Calculated properties

| Crystal | Symmetry | Case | Functional | Result |
|---|---|---|---|---|
| Sr₂RuCdO₆ | C2/m, monoclinic | - | DFT-PBEsol | lowest optical phonon at the zone centre (negative if imaginary) 74.52 cm⁻¹ |
| SrSc₂O₄ (strontium scandate) | Ama2, orthorhombic | +1% biaxial strain in (010), no Poisson relaxation | DFT-PBEsol | lowest optical phonon at the zone centre (negative if imaginary) -40.83 cm⁻¹; mean electronic relative permittivity 3.485; long-wavelength refractive index (mean over directions) 1.867 |
| PH₄Br (phosphonium bromide) | P4/nmm, tetragonal | shear strain of +4.5% between the [100] and [001] directions | rVV10 | lowest optical phonon at the zone centre (negative if imaginary) 59.46 cm⁻¹ |
| AgCNTe | Pnnm, orthorhombic | - | DFT-r2SCAN | lowest optical phonon at the zone centre (negative if imaginary) 12.98 cm⁻¹ |
| RbAlAsH | P3m1, trigonal | - | optPBE-vdW | lowest optical phonon at the zone centre (negative if imaginary) 82.00 cm⁻¹ |
| TaRhCoZn | I4̄m2, tetragonal | at p = 20 GPa | DFT-r2SCAN | lowest optical phonon at the zone centre (negative if imaginary) 169.5 cm⁻¹ |
| KICl | Cm, monoclinic | - | DFT-r2SCAN | lowest optical phonon at the zone centre (negative if imaginary) 11.15 cm⁻¹; mean electronic relative permittivity 2.947; long-wavelength refractive index (mean over directions) 1.717 |
| VInSbF₆ | P3, trigonal | (0001) plane strained biaxially by +2% | rVV10 | lowest optical phonon at the zone centre (negative if imaginary) 74.84 cm⁻¹ |
| Sc₂HfNbGe₂ | P4̄m2, tetragonal | at the lattice parameters of Sc₂TiNbGe₂ | DFT-HSE06 | lowest optical phonon at the zone centre (negative if imaginary) 130.7 cm⁻¹ |
| InSbS₃ | Cmc2₁, orthorhombic | uniaxial [010] strain of -1.2% | HSE06+D3(BJ) | lowest optical phonon at the zone centre (negative if imaginary) 35.75 cm⁻¹ |
| Zr₂MoAu | P4/mmm, tetragonal | - | PET-MAD-S 1.6 (machine-learned potential) | lowest optical phonon at the zone centre (negative if imaginary) 93.71 cm⁻¹ |
| Ag2SiSTe2 | Cmc21 | - | PET-OMat-S (machine-learned potential) | lowest optical phonon at the zone centre (negative if imaginary) 18.74 cm⁻¹ |